Simulation summary

| crystal | symmetry | method | result |
|---|---|---|---|
| MoFe2B4 | Immm | r²SCAN | ΔH_f -0.32 eV atom⁻¹ |
| Mg4Sb2O9 | P-1 | r²SCAN | ΔH_f -2.37 eV atom⁻¹ |
| BiAuW2O8 | C2/m | HSE06 | computed E_g 3.35 eV |
| Hg8Cd3WTe12(100) slab | P1 | r2SCAN+rVV10 | surface energy γ 0.27 J m⁻² |